Computed values

Formula  Symmetry  Functional  Result
Au1 Sb1 Sr1  P63/mmc  r²SCAN+rVV10  field gradient Vzz (Sr) 0.19 ×10²¹ V/m²; field gradient's asymmetry (Sr) 0.00; quadrupole coupling size (Sr) 1.41 MHz; highest NQR line (Sr) 0.236 MHz; field gradient Vzz (Sb) -23.0 ×10²¹ V/m²; field gradient's asymmetry (Sb) 0.00
Ag1 Ge3 La2 Pd4  P-4m2  r²SCAN  field gradient Vzz (La) -3.54 ×10²¹ V/m²; field gradient's asymmetry (La) 0.42; quadrupole coupling size (La) 17.6 MHz; highest NQR line (La) 3.71 MHz; field gradient Vzz (Ag) 7.43 ×10²¹ V/m²; field gradient's asymmetry (Ag) 0.00
K2Cr2HAsO10  P32  r²SCAN  field gradient Vzz (H) 2.21 ×10²¹ V/m²; field gradient's asymmetry (H) 0.18; quadrupole coupling size (H) 0.153 MHz; highest NQR line (H) 0.121 MHz; field gradient Vzz (As) -10.8 ×10²¹ V/m²; field gradient's asymmetry (As) 0.13
Cu2 Mg1 Rh1  I-4m2  r²SCAN  field gradient Vzz (Mg) -0.64 ×10²¹ V/m²; field gradient's asymmetry (Mg) 0.00; quadrupole coupling size (Mg) 3.09 MHz; highest NQR line (Mg) 0.927 MHz; field gradient Vzz (Rh) 3.91 ×10²¹ V/m²; field gradient's asymmetry (Rh) 0.00
La2 Mg3 Ru2  C2/m  r²SCAN  field gradient Vzz (La) 5.50 ×10²¹ V/m²; field gradient's asymmetry (La) 0.36; quadrupole coupling size (La) 27.4 MHz; highest NQR line (La) 5.79 MHz; field gradient Vzz (Ru) 4.58 ×10²¹ V/m²; field gradient's asymmetry (Ru) 0.17
RbAg2VO4  I-42m  r²SCAN  field gradient Vzz (V) -1.05 ×10²¹ V/m²; field gradient's asymmetry (V) 0.00; quadrupole coupling size (V) 1.32 MHz; highest NQR line (V) 0.282 MHz; field gradient Vzz (O) -3.49 ×10²¹ V/m²; field gradient's asymmetry (O) 0.53
Br4 Mn1 V1  P2/m  r²SCAN+U+rVV10  field gradient Vzz (Mn) 0.27 ×10²¹ V/m²; field gradient's asymmetry (Mn) 0.89; quadrupole coupling size (Mn) 2.12 MHz; highest NQR line (Mn) 0.571 MHz; field gradient Vzz (V) 0.12 ×10²¹ V/m²; field gradient's asymmetry (V) 0.60
UVCl6  C2/m  r²SCAN+U+rVV10  field gradient Vzz (V) -0.44 ×10²¹ V/m²; field gradient's asymmetry (V) 0.56; quadrupole coupling size (V) 0.549 MHz; highest NQR line (V) 0.114 MHz
Ga1 Ti1 Zr1  P4/nmm  r²SCAN  field gradient Vzz (Zr) -3.37 ×10²¹ V/m²; field gradient's asymmetry (Zr) 0.00; quadrupole coupling size (Zr) 14.3 MHz; highest NQR line (Zr) 4.30 MHz; field gradient Vzz (Ti) -2.78 ×10²¹ V/m²; field gradient's asymmetry (Ti) 0.00
LaW8O24  I4/mmm  r²SCAN+U  field gradient Vzz (La) 0.78 ×10²¹ V/m²; field gradient's asymmetry (La) 0.00; quadrupole coupling size (La) 3.88 MHz; highest NQR line (La) 0.832 MHz; field gradient Vzz (W) -3.62 ×10²¹ V/m²; field gradient's asymmetry (W) 0.20
WMo3Te4Se4  P3m1  r²SCAN+rVV10  field gradient Vzz (W) -14.5 ×10²¹ V/m²; field gradient's asymmetry (W) 0.00
Ba2 Cr2 Cu1 F14 Mg1  C2/c  r²SCAN+U  field gradient Vzz (Cr) -2.13 ×10²¹ V/m²; field gradient's asymmetry (Cr) 0.32; quadrupole coupling size (Cr) 7.73 MHz; highest NQR line (Cr) 3.93 MHz
Ce1 Li2 Pb1 Se4  P2/m  r²SCAN  field gradient Vzz (Pb) 4.68 ×10²¹ V/m²; field gradient's asymmetry (Pb) 0.23
Al1 Cu1 Ga1 Ir1  Cmme  r²SCAN  field gradient Vzz (Cu) 2.24 ×10²¹ V/m²; field gradient's asymmetry (Cu) 0.96; quadrupole coupling size (Cu) 11.9 MHz; highest NQR line (Cu) 6.79 MHz; field gradient Vzz (Ga) -7.55 ×10²¹ V/m²; field gradient's asymmetry (Ga) 0.35
As3 Ba1 Fe3  P21/m  r²SCAN  field gradient Vzz (Ba) 5.50 ×10²¹ V/m²; field gradient's asymmetry (Ba) 0.59; quadrupole coupling size (Ba) 31.4 MHz; highest NQR line (Ba) 16.6 MHz
Al1 Mg1 Sr3  Cmcm  r²SCAN  field gradient Vzz (Mg) -0.19 ×10²¹ V/m²; field gradient's asymmetry (Mg) 0.02; quadrupole coupling size (Mg) 0.897 MHz; highest NQR line (Mg) 0.269 MHz; field gradient Vzz (Al) 0.40 ×10²¹ V/m²; field gradient's asymmetry (Al) 0.22